[PBEsol] As1 Cd1 Ga1 Te1 (space group R3m): mean atomic volume = 27.9 Å^3/atom